First-principles data

We ran LAK on ordered Cd0.25Hg0.75Se0.75Te0.25 in Cm (remark: doubtful: it includes the strain energy of another functional's geometry) and found that its formation enthalpy is -0.19 eV atom⁻¹.
We ran vdW-DF3-opt1 on WZn2Ag in P4/mmm and found that its formation enthalpy is 0.11 eV atom⁻¹.
When GaAlInBP4 in Pm is calculated with WC (remark: doubtful: it includes the strain energy of another functional's geometry), the formation enthalpy is -0.19 eV atom⁻¹.
We ran PET-MAD-S 1.6 (machine-learned potential) on ordered PtS1.75Te0.25 in R3m and found that its formation enthalpy is -0.47 eV atom⁻¹.
When Zr2InN in P6_3/mmc is calculated with PBEsol, the formation enthalpy is -1.22 eV atom⁻¹.
We ran PBEsol on ordered ZnGaSnSb2.5P0.5 in C2 and found that its formation enthalpy is -0.03 eV atom⁻¹.
We ran HSE06 on ScZrCu2 in P4mm and found that its formation enthalpy is -0.12 eV atom⁻¹.
We ran optB88-vdW on ordered Sc0.5In0.5N in R3m and found that its formation enthalpy is -0.93 eV atom⁻¹.
We ran PBEsol+D3(BJ) on Cs2RbInF4 in P2/m and found that its formation enthalpy is -2.41 eV atom⁻¹.
We ran r²SCAN on Cd2PbSe2S2 in Fmm2 and found that its formation enthalpy is -0.49 eV atom⁻¹.
When ordered Ti0.5Zr0.5TaN2 in Pmm2 is calculated with MACE-MPA-0 (machine-learned potential), the formation enthalpy is -1.40 eV atom⁻¹.
When ZnIn2ZrN4 in I-4 is calculated with r²SCAN, the formation enthalpy is -0.54 eV atom⁻¹.
When NaSbTe2 in P4mm is calculated with RPA@r2SCAN, the formation enthalpy is -0.49 eV atom⁻¹.
When Ba2PdPtGe6 in Amm2 is calculated with LDA (remark: doubtful: it includes the strain energy of another functional's geometry), the formation enthalpy is -0.70 eV atom⁻¹.
When Ta4InC2P in P-6m2 is calculated with LAK, the formation enthalpy is -0.60 eV atom⁻¹.
We ran revTPSS on Pb3S2Se in P4/mmm (remark: doubtful: it includes the strain energy of another functional's geometry) and found that its formation enthalpy is -0.56 eV atom⁻¹.